First-principles data

Within MACE-MPA-0 (machine-learned potential), rhombohedral HfZr2Nb2N5 in No. 160 (-1.6% biaxial strain parallel to (0001)) is found to have a volume of 11.5 Å³ per atom.